Task: estimate the r²SCAN+U result for CuCr<sub>3</sub>O<sub>8</sub> [C2/m].
Answer: energy of formation -1.69 eV per atom

Q: What does r2SCAN give for V<sub>2</sub>AlN [P6<sub>3</sub>/mmc]?
A: The energy of formation is -0.90 eV per atom.

Q: What does r2SCAN give for Ca<sub>3</sub>YNi<sub>8</sub> [R3m]?
A: The energy of formation is -0.18 eV per atom.

Task: estimate the r2SCAN result for SrAu<sub>2</sub>InAl [I-4m2].
Answer: energy of formation -0.62 eV per atom

Q: What does r2SCAN give for Rh<sub>2</sub>MnIn [P4/mmm]?
A: The energy of formation is -0.50 eV per atom.

Task: estimate the r²SCAN+U result for Na14Fe2O9 [P-1].
Answer: energy of formation -1.44 eV per atom

Q: What does r2SCAN give for Mn(BH<sub>4</sub>)<sub>2</sub> [P-4n2]?
A: The energy of formation is -0.11 eV per atom.

Q: What does r2SCAN give for VCu<sub>5</sub>Al<sub>2</sub> [P4/mmm]?
A: The energy of formation is -0.15 eV per atom.

Task: estimate the r2SCAN result for Ag<sub>6</sub>ZnAl<sub>3</sub> [P2<sub>1</sub>/m].
Answer: energy of formation -0.04 eV per atom

Task: estimate the r²SCAN+rVV10 result for Cs<sub>3</sub>LaCe<sub>2</sub>Te<sub>6</sub> [C2/m].
Answer: energy of formation -1.71 eV per atom

Q: What does r2SCAN give for CaPdZn [P-62m]?
A: The energy of formation is -0.61 eV per atom.

Q: What does r²SCAN+rVV10 give for Ca<sub>3</sub>Th<sub>2</sub>PuAs<sub>6</sub> [C2/m]?
A: The energy of formation is -1.50 eV per atom.

Task: estimate the r2SCAN result for Mg3Ni2Si3 [Cmcm].
Answer: energy of formation -0.35 eV per atom

Q: What does r²SCAN+rVV10 give for CsNaReS<sub>4</sub> [P2<sub>1</sub>/m]?
A: The energy of formation is -0.87 eV per atom.

Task: estimate the r2SCAN result for YbCoIn5 [P4/mmm].
Answer: energy of formation -0.28 eV per atom

Task: estimate the r2SCAN result for YNb2Ru5B2 [Cmmm].
Answer: energy of formation -0.53 eV per atom